Simulation summary

Within PBEsol, MgZnSe₂ in #122 is found to have a ΔHf of -0.93 eV/atom. Ta₃NbMo₂ in #123 was studied in PET-OMat-S (machine-learned potential), where its bulk modulus equals 205 GPa. Within r2SCAN, Cs₂AgAuTiS₄ in #21 is found to have an electron effective mass of 0.69 m₀. Mg₂ZnTe₃ in #36 was studied in PET-OMat-S+D3(BJ) (machine-learned potential), where its isotropic average of the lattice thermal conductivity tensor at 300 K equals 6.005 W/(m·K) and its mean κ_lat of the monoisotopic crystal at T = 300 K equals 6.186 W/(m·K).